When P_Ga (q = 0) (next to 4 P) in As1 Ga6 P4 Sb1 (space group C222, orthorhombic) (48-atom host supercell) is calculated with OFR2, the calculated HOMO-LUMO energy gap ΔEHL is 0.245 eV. We ran rVV10 on an atomically thin sheet of F1 Ga1 S1 (space group P3m1, trigonal) (thickness of 4 layers) and found that its energy of cleavage is 1.1 J m⁻². We ran r2SCAN+rVV10 on the (110) surface of In3Se2S2 (space group C2/m) (3.7 Å film) and found that its D(E) averaged from about 0.2 eV below to about 0.2 eV above EF is 0.653 states/eV per atom. We ran HSE06 on In3 Zn2 (space group P4/mbm, tetragonal) and found that its calculated Eg is 0.0 eV. We ran HISS on the (0 0 1) Li1 O3 Ru1 surface (space group Pnma, orthorhombic) (d_slab = 10.0 Å) (remark: doubtful) and found that its calculated minimum direct energy gap is 0.997 eV. When Be_Ge (q = 0) in As1 Be1 Ge1 P1 (space group Cc, monoclinic) (40-atom cell, chemical potentials of the pure elements) is calculated with r2SCAN, the ΔEf is 1.2 eV. When Co1 Y3 (space group Pnma, orthorhombic) is calculated with BEEF-vdW, the D(E) averaged from about 0.4 eV below to about 0.4 eV above EF is 1.168 states/eV per atom. When V_Li (q = 0) in F6 H1 Hg1 Li2 (space group C2/m, monoclinic) (30-atom host supercell) is calculated with r2SCAN+SOC, the D(E) averaged from about 0.4 eV below to about 0.4 eV above EF is 0.242 states/eV per atom.